DFT results

crystal  symmetry  system  functional  density of states within about 0.4 eV of the Fermi level [states/eV per atom]
CoPd2NiGe4 (cobalt palladium nickel germanide)  Pm  Ge-site Ga (GaGe) (site 1 of 4), Ga doping level: 12.5%  LDA  0.345
Hf5NbC6 (hafnium niobium carbide)  P-3m1  -  r2SCAN+rVV10  0.186